Computed values

PBEsol gives K2SeSO8 (P1) a low-frequency dielectric constant of 6.

HSE03 predicts that the (100) facet of Ag₂CuMg (I4/mmm) (4.0-Å-thick slab) (remark: doubtful) has a work function of 3.9 eV.

PET-MAD-S 1.6 (machine-learned potential) predicts that neutral antisite silicon on the gold sublattice (Si_Au) in AuBa₂Si (R3m) (pure-element reservoirs, 28-atom supercell) has a defect formation enthalpy ΔH_f of 0.8 eV.

PBEsol gives the (112̄0) facet of C₂In₂TaTi₃ (P3m1) (4.7-Å-thick slab) a density of electronic states g(E) within roughly 0.2 eV on either side of the Fermi level of 0.739 states/eV per atom.

r2SCAN+D3(BJ)-ATM+SOC predicts that Ag₄AlAu₂Cu₂ (Cm) (remark: doubtful: it includes the strain energy of another functional's geometry) has a formation energy per atom of 0.0 eV per atom.

HSE06 predicts that a (10-10) film of V6Au (about 10 Å thick ({541} on the underlying cubic axes), with Nb for the outermost V) has a density of electronic states g(E) within roughly 0.2 eV on either side of the Fermi level of 0.667 states/eV per atom.

r2SCAN+D3(BJ) gives a silicon dopant on an indium site (Si_In) (site 2 of 2) in Al₃As₆BIn₂ (Cm) (1-in-6 replacement) a calculated maximum gap around the Fermi energy of 0.808 eV and a calculated energy gap between occupied and unoccupied states of 0.000 eV.

BEEF-vdW predicts that a cadmium dopant on a gallium site (Cd_Ga) (4-fold site) in Au₂Ga₂Y (Cmme) (1-in-12 replacement) (remark: doubtful: it includes the strain energy of another functional's geometry) has a ΔE_sub of 0.4 eV.